Formula & Symmetry & System & experimental value & Functional & Remark & Result \\
\hline
Au2TiAl & Fm-3m & - & - & DFT-PBEsol & without LO-TO splitting & highest optical phonon frequency at Γ 225 cm-1 \\
BeMg3Te4 & Cm & -1% uniaxial strain along [010] & - & DFT-PBEsol & - & ε_s 8.5 \\
monoclinic LuO2 & C2/m & - & - & DD-r2SCANH & - & computed direct gap E_g,dir 7.140 eV \\
orthorhombic Ta2VSi2Ge & Cmmm & - & - & DFT-r2SCAN & - & V/N 15.1 Å^3/atom \\
hexagonal FrAlTe2 & P63/mmc & - & - & mBEEF & - & computed band gap E_g 1.25 eV \\
tetragonal Mg2SnSiN4 & I-42m & at 20 GPa & - & DFT-PBEsol & without LO-TO splitting & highest optical phonon frequency at Γ 890 cm-1 \\
cubic Cs2AgBiBr6 (cesium silver bismuth bromide) & Fm-3m & at 4 GPa & Cs2AgBiBr6 (double perovskite, Fm-3m) at ambient pressure: band gap = 2.19 eV & TASK & - & computed band gap E_g 1.98 eV \\
Ta2W3CN4 & P-6m2 & - & - & DFT-HSE06 & doubtful: it includes the strain energy of another functional's geometry & formation energy per atom -0.40 eV per atom \\